1. Nb$_{2}$TiSi$_{6}$ in C222, orthorhombic, aluminum atom occupying a silicon lattice site (AlSi) (next to 4 Nb, 9 Si and 1 Ti), 1 in every 24 substituted: r2SCAN+D3(BJ)-ATM electronic DOS in a window of about ±0.4 eV centered on the Fermi energy 0.269 states/eV per atom
2. MnMg$_{15}$ in P$\bar{6}$m2, hexagonal, zinc atom occupying a magnesium lattice site (ZnMg) (site 2 of 5), 1 in every 30 substituted: DFT (r2SCAN) a 6.309 angstrom, c 10.05 angstrom, average distance from the impurity site to the 12 nearest atoms 3.088 angstrom, change in cell volume per atom -1.595 %
3. SnCdCuAgSe$_{4}$ in C2, monoclinic: DFT (r2SCAN) volume per atom 26.2 Å³ per atom
4. SnGeSi$_{10}$ in P3m1, trigonal, carbon atom occupying a silicon lattice site (CSi) (site 9 of 10), 1 in every 40 substituted: SevenNet-l3i5 (machine-learned potential) substitutional energy 1.82 eV
5. Ti$_{5}$Te$_{8}$ in C2/m, monoclinic, neutral carbon at an interstitial site (C$_{i}$), supercell size: 26 atoms, chemical potential limit: Te-rich: DFT (r2SCAN) E$_{form}$ 1.79 eV
6. Mo2Re2S5Te2Se in Pm: PET-MAD-S 1.6 (machine-learned potential) (remark: doubtful: it includes the strain energy of another functional's geometry) formation energy referenced to the Pm phases of Mo$_{2}$Re$_{2}$S$_{5}$Te$_{3}$ and Mo$_{2}$Re$_{2}$S$_{5}$Se$_{3}$ 0.777 meV/atom
7. CuNi$_{8}$ in I4/mmm, tetragonal: DFT (PBEsol) formation enthalpy 0.02 eV per atom
8. CuRhCa$_{3}$(001) in Pmmn, orthorhombic, 6.5 Å thick film: DFT (r2SCAN) (remark: doubtful) electronic DOS in a window of about ±0.2 eV centered on the Fermi energy 0.295 states/eV per atom